First-principles data

r²SCAN+U run on CsCrF6 (R3m) finished: density = 2.75 g/cc, decomposition energy (negative if stable) = 32 meV/atom
PBE run on PtCa₄Sb₂ (#123) finished: calculated band gap = 0.0 eV
r²SCAN+rVV10 run on RhNi₂Co₃ (#12) finished: formation energy per atom = 0.0 eV/atom
PBE run on V₄B₃C₂ (#63) finished: bulk modulus K = 285 GPa
r²SCAN+D4 run on Hg₅O₄Cl₂ (#12) finished: calculated band gap = 1.3 eV
r2SCAN run on chalcopyrite lithium indium diselenide finished: density = 4.41 g/cc, decomposition energy (negative if stable) = -83 meV/atom, crystal binding energy relative to isolated atoms = 3.31 eV/atom; vs expt.: LiInSe2 (orthorhombic, Pna21): density = 4.47 g/cm³
r2SCAN run on MgAuSb (F-43m) finished: magnetic moment = 0.0 μ_B/atom
r2SCAN run on Ni₂ScSi₂ (#139) finished: shear elastic modulus = 68 GPa, Young's modulus of elasticity = 178 GPa
PBEsol+DMFT at 600 K with a fixed double counting, paramagnetic run on Fe₄CsSb₁₂ (#204), double counting: fixed, kelvin: 600 finished: DMFT-calculated electronic gap of the paramagnet = 0.0 eV, effective mass enhancement from dynamical mean-field theory = 1.8, DMFT Sommerfeld coefficient per mole of formula units = 145.7 mJ/(mol K²), maximum single-axis long-lived local moment of the paramagnetic phase from DMFT = 0.9 μ_B, maximum instantaneous local moment along a single axis (DMFT) = 1.86 μ_B
r2SCAN run on PtRhNb (#62), spin polarization neglected finished: calculated band gap = 0.0 eV
HSE06 run on KHB₂O₄ (#1) finished: calculated band gap = 6.2 eV
r2SCAN run on Pt₄RbP (#123) finished: density = 11.55 g/cc, decomposition energy (negative if stable) = 100 meV/atom, crystal binding energy relative to isolated atoms = 4.69 eV/atom, density of states at the Fermi level = 0.21 per eV per atom
PBE run on Ti2VIr3Ga3 (P63/mcm) finished: bulk modulus K = 192 GPa
r²SCANh run on AgHS (P41) finished: cell volume per atom = 19 Å³/atom
HSEsol run on AlCuSi₂As₄ (#82) finished: calculated minimum direct band gap = 1.34 eV, density = 4.48 g/cc, decomposition energy (negative if stable) = -12 meV/atom
a learned potential (on structures that it relaxed and DFT didn't) run on antifluorite lithium oxide, ion: Li, by: vacancy, directions: 1 finished: Li vacancy migration barrier along the lowest-energy path (machine-learning potential) = 0.27 eV